Calculated properties

compound; case; theory; remark; initial-state In 1s binding energy relative to the average for indium in the defect-free film [eV]; initial-state ΔBE(In 1s) vs. the same atom without the defect [eV]
amorphous InGaZnO4; "In atom (neighbours O at 2.04, 2.06, 2.06 and 2.09 Å; nearest metal In at 2.97 Å; 2.52 Å from the defect) at an O vacancy (charge +2; the missing O was bonded to 2 In and 1 Ga; nearest metals Ga at 2.1 Å, In at 2.5 Å, In at 2.5 Å, Ga at 2.6 Å and Ga at 3.3 Å)"; r2SCAN meta-GGA; "not checked against measurements; a learned potential made the glass; without the cell's charged background, about 0.2 eV higher per unit of positive charge; with the core hole its sign may differ"; 0.31; 0.54